ZrC (Fm-3m), in shear on (111) along [11-2], other stresses relaxed by r2SCAN (remark: past the first instability in r2SCAN) -> minimum Zr–C distance at maximum stress among atoms that are neighbors in the unstrained crystal 2.07 Å, maximum Zr–C bond length at peak stress (bonds as defined in the unstrained crystal) 2.77 Å